{"formula": "Ca2 Cd1 O3 (10-10)", "sg": "P-3m1", "case": "8.8 Å thick film", "xc": "DFT-PBEsol", "electron affinity (EA) [eV]": 2.61}